Calculated properties

r2SCAN+rVV10 run on amorphous Hf43Ta30Lu27 oxide (remark: a learned potential made the glass) finished: density = 8.991 g/cm³, Young's modulus = 128 GPa, mean coordination of the cations = 6.21, mean bond length = 2.112 Å, formation energy = -3.53 eV/atom
r2SCAN run on HfYOxNy glass (Hf:Y = 53:47, O:N = 90:10) (remark: a learned potential made the glass) finished: static dielectric constant = 20.3
r2SCAN with HSE06's shift run on Ge8S65Te27 glass (remark: a learned potential made the glass) finished: refractive index at 1550 nm = 2.789
r2SCAN+rVV10 run on As26Ge9Te65 glass (remark: a learned potential made the glass) finished: density = 5.335 g/cm³, Young's modulus = 18.5 GPa, mean coordination = 2.53, mean bond length = 2.669 Å, formation energy = 0.103 eV/atom
r2SCAN run on Si0.65La0.18Al0.17O1.825 glass (remark: a learned potential made the glass) finished: formation energy = -3.096 eV/atom
r2SCAN run on amorphous Al54Sr46 oxynitride with 43% N (remark: a learned potential made the glass) finished: static dielectric constant = 13.6
r2SCAN+rVV10 run on amorphous Hf52Si28La14Ti6 oxide (remark: a learned potential made the glass) finished: density = 6.748 g/cm³, Young's modulus = 116 GPa, mean coordination of the cations = 5.79, mean bond length = 2.076 Å, formation energy = -3.49 eV/atom
r2SCAN+rVV10 run on amorphous Si81La14Al5 oxynitride with 19% N (remark: a learned potential made the glass) finished: density = 3.225 g/cm³, Young's modulus = 100 GPa, mean coordination of the cations = 4.43, mean bond length = 1.866 Å, formation energy = -2.69 eV/atom
r2SCAN run on amorphous Sn73In16Ga11 oxide (remark: a learned potential made the glass) finished: static dielectric constant = 14.1
r2SCAN run on In0.33Ga0.26Sn0.22Zn0.19O1.515 glass (remark: a learned potential made the glass) finished: static dielectric constant = 15.3
r2SCAN+rVV10 run on As49Se51 glass (remark: a learned potential made the glass) finished: density = 4.468 g/cm³, Young's modulus = 17.0 GPa, mean coordination = 2.49, formation energy = -0.0184 eV/atom
r2SCAN run on Sn0.4Ga0.38Zn0.22O1.59 glass (remark: a learned potential made the glass) finished: static dielectric constant = 13.0
r2SCAN+rVV10 run on Zr0.54La0.31Hf0.15O1.845 glass (remark: a learned potential made the glass) finished: density = 6.271 g/cm³, Young's modulus = 115 GPa, mean coordination of the cations = 6.54, mean bond length = 2.250 Å, formation energy = -3.72 eV/atom
r2SCAN with HSE06's shift run on Hf0.55Al0.26Ba0.19O1.68 glass (remark: a learned potential made the glass) finished: calculated Tauc gap = 5.59 eV, refractive index at 633 nm = 1.927
r2SCAN run on AlLaMgOxNy glass (Al:La:Mg = 69:20:11, O:N = 57:43) (remark: a learned potential made the glass) finished: static dielectric constant = 14.1
r2SCAN with HSE06's shift run on AlHfOxNy glass (Al:Hf = 54:46, O:N = 69:31) (remark: a learned potential made the glass) finished: calculated Tauc gap = 3.98 eV, refractive index at 633 nm = 2.075
r2SCAN with HSE06's shift run on Ta0.68Nb0.24La0.08O2.42 glass (remark: a learned potential made the glass) finished: calculated Tauc gap = 4.41 eV, refractive index at 633 nm = 2.129
r2SCAN with HSE06's shift run on Ge34Se54Sn12 glass (remark: a learned potential made the glass) finished: refractive index at 1550 nm = 3.309
r2SCAN run on amorphous Si42Al35Mg23 oxide (remark: a learned potential made the glass) finished: formation energy = -2.982 eV/atom
r2SCAN+rVV10 run on AlHfSiOxNy glass (Al:Hf:Si = 40:36:24, O:N = 52:48) (remark: a learned potential made the glass) finished: density = 6.006 g/cm³, Young's modulus = 172 GPa, mean coordination of the cations = 4.86, mean bond length = 1.950 Å, formation energy = -2.35 eV/atom
r2SCAN+rVV10 run on SiCaBOxNy glass (Si:Ca:B = 82:13:5, O:N = 44:56) (remark: a learned potential made the glass) finished: density = 2.719 g/cm³, Young's modulus = 134 GPa, mean coordination of the cations = 4.19, mean bond length = 1.839 Å, formation energy = -1.87 eV/atom
r2SCAN with HSE06's shift run on Zn0.62Ga0.22In0.16O1.19 glass (remark: a learned potential made the glass) finished: refractive index at 633 nm = 2.045
r2SCAN run on In0.67W0.2Mg0.13O1.735 glass (remark: a learned potential made the glass) finished: static dielectric constant = 15.7
r2SCAN+rVV10 run on amorphous Ge47S32Se21 (remark: a learned potential made the glass) finished: density = 3.990 g/cm³, Young's modulus = 28.2 GPa, mean coordination = 2.92, mean bond length = 2.394 Å, formation energy = -0.168 eV/atom
r2SCAN+rVV10 run on Ge16S44Se16Si24 glass (remark: a learned potential made the glass) finished: density = 2.750 g/cm³, Young's modulus = 15.3 GPa, mean coordination = 2.77, mean bond length = 2.268 Å, formation energy = -0.436 eV/atom
r2SCAN with HSE06's shift run on Al0.61Hf0.17La0.14Nb0.08O1.665 glass (remark: a learned potential made the glass) finished: calculated Tauc gap = 4.85 eV, refractive index at 633 nm = 1.876
r2SCAN with HSE06's shift run on Al0.55Si0.28Hf0.17O1.725 glass (remark: a learned potential made the glass) finished: calculated Tauc gap = 6.12 eV, refractive index at 633 nm = 1.706
r2SCAN+rVV10 run on amorphous Sb39Si21Te40 (remark: a learned potential made the glass) finished: density = 5.212 g/cm³, Young's modulus = 24.1 GPa, mean coordination = 2.86, mean bond length = 2.716 Å, formation energy = 0.0579 eV/atom
r2SCAN+rVV10 run on amorphous La40Si34Hf26 oxide (remark: a learned potential made the glass) finished: density = 5.856 g/cm³, Young's modulus = 85.3 GPa, mean coordination of the cations = 5.79, mean bond length = 2.192 Å, formation energy = -3.51 eV/atom
r2SCAN+rVV10 run on Zr0.55Ta0.21Al0.17Lu0.07O1.985 glass (remark: a learned potential made the glass) finished: density = 6.092 g/cm³, Young's modulus = 126 GPa, mean coordination of the cations = 6.07, mean bond length = 2.068 Å, formation energy = -3.45 eV/atom
r2SCAN with HSE06's shift run on Al0.57Bi0.37Ta0.06O1.56 glass (remark: a learned potential made the glass) finished: calculated Tauc gap = 3.77 eV, refractive index at 633 nm = 2.017
r2SCAN with HSE06's shift run on Al0.41Mg0.27Hf0.18Si0.14O1.525 glass (remark: a learned potential made the glass) finished: calculated Tauc gap = 5.98 eV, refractive index at 633 nm = 1.726